DFT results

formula & case & theory & remark & nuclear quadrupole coupling constant C_Q of ¹⁷O [MHz] & η (EFG) \\
\hline
low-density non-crystalline InGaZnO4 (mass density 5.24 g/cm³) & O atom (bonded to 2 Ga and 1 Zn at 1.83 to 1.89 Å), defect-free, quenched sample 6 & r²SCAN & such values missed their lab check; a learned potential made the glass & 5.72 & 0.13 \\